Formula & Symmetry & Method & Calculated smallest valence-to-conduction band separation at the same k-point [eV] \\
\hline
hexagonal ZnMg$_{2}$LaP$_{3}$ & P6$_{3}$/mmc & DFT (r2SCAN) & 1.71 \\